DFT results

C$_{12}$H$_9$O$_3$PSe [R3c]
functional: r2SCAN+rVV10
electric field gradient (EFG) V$_{zz}$ at selenium nuclei: 50.2 ×10²¹ V/m²
electric field gradient asymmetry η at the selenium nucleus: 0.00